Computed values

| Crystal | Symmetry | System | Method | Remark | Result | experimental value |
|---|---|---|---|---|---|---|
| strontiofluorite (strontium difluoride) | - | - | PBEsol | - | bulk modulus B 73 GPa | bulk modulus 69 GPa |
| rutile-type zinc(II) fluoride | - | +2.25% shear deformation between [001] and [100] | PBE+D3(BJ) | - | E(ε) − E(0) 0.643 meV/atom; shear component of the stress tensor 0.754 GPa | - |
| Al3PAs2 | Imm2 | - | PBEsol+SOC | doubtful | electron effective mass 0.31 m_0 | - |
| GaInPSb | R3m | -1.6% uniaxial strain along [0001] | revPBE+D3 | - | V/N 27 A^3/atom | - |
| CuFe5Se6 | P-3m1 | - | RPBE | - | density of electronic states g(E) within roughly 0.4 eV on either side of the Fermi level 0.929 states/eV per atom; spin polarization near the Fermi level -16.77 %; highest spin moment of any atom 2.241 μ_B | - |
| Ir1 Ni3 Si4 | Pm, No. 6 | -0.75% isotropic strain within the (010) plane | SevenNet-0 (machine-learned potential) | - | V/N 13 A^3/atom | - |
| wurtzite gallium mononitride | - | - | PBEsol | - | computed Eg (direct) 1.909 eV | band gap 3.5 eV (wurtzite, 300 K) |
| Ba2VSbO6 | P4/mmm | - | PBE | - | magnetic moment per atom 0.1 μB/atom | - |